DFT results

At the DFT (PBE) level, Pb2SnTiO6 (P4/mmm) shows a hole effective mass (harmonic mean over directions) of 0.473 m₀. According to r2SCAN+rVV10, ordered Ge0.5Si0.5O2 (No. 20) (remark: doubtful) has a hole effective mass (harmonic mean over directions) of 5.186 m₀. According to DFT-LDA, magnesium metasilicate (No. 12) (-1% (001) biaxial strain) (remark: doubtful) has a hole effective mass (harmonic mean over directions) of 8.096 m₀. At the WC level, Ga3Al2As2Sb3 (No. 44) shows a hole effective mass (harmonic mean over directions) of 0.078 m₀. According to optB88-vdW, ScAl2BN4 (No. 8) (lattice parameters set to GaAl2BN4 values) (remark: doubtful) has a hole effective mass (harmonic mean over directions) of 0.948 m₀. At the rev-vdW-DF2 level, Sn2OF2 (C2/m) (-0.5% biaxial strain in the (001) plane) (remark: doubtful: the k-points may have missed a band edge, or a crossing of bands) shows a hole effective mass (harmonic mean over directions) of 0.841 m₀. According to PBE+D3(BJ), WMo2S4Se2 (No. 8) (+1.5% strain along [010], no Poisson relaxation) has a hole effective mass (harmonic mean over directions) of 0.711 m₀, an energy relative to the unstrained structure of 2.538 meV per atom and a stress along the uniaxial loading direction (positive for tension) of 3.136 GPa. At the DFT (PBE) level, cotunnite-type plumbous fluoride (biaxially strained by +1% in the (010) plane, cell otherwise fixed) (remark: doubtful) shows a hole effective mass (harmonic mean over directions) of 1.643 m₀. According to DFT (PBEsol), InGa2AlSe6 (No. 8) (remark: doubtful) has a hole effective mass (harmonic mean over directions) of 0.669 m₀. At the r2SCAN meta-GGA level, CaBaHf2O6 (No. 38) (remark: doubtful) shows a hole effective mass (harmonic mean over directions) of 1.883 m₀. At the GFN1-xTB (tight binding) level, GeSi2N4 (Pm) shows a hole effective mass (harmonic mean over directions) of 1.967 m₀. At the r2SCAN meta-GGA level, ordered AlP0.5As0.5 (No. 156) shows a hole effective mass (harmonic mean over directions) of 0.384 m₀. At the DFT (PBE) level, PbS2O5 (No. 14) (biaxially strained by +3% in the (001) plane, cell otherwise fixed) shows a hole effective mass (harmonic mean over directions) of 1.729 m₀. At the SCAN level, θ-aluminum(III) oxide (No. 12) shows a hole effective mass (harmonic mean over directions) of 3.889 m₀. According to DFT-LDA, BaSnS2 (No. 14) (+2% (010) biaxial strain) has a hole effective mass (harmonic mean over directions) of 0.479 m₀, an energy relative to the unstrained structure of 5.826 meV per atom and a ⟨σ∥⟩ (tension positive) of 1.729 GPa. According to r2SCAN meta-GGA, indium pyrosilicate (No. 227) (external pressure of 6 GPa) has a hole effective mass (harmonic mean over directions) of 1.594 m₀.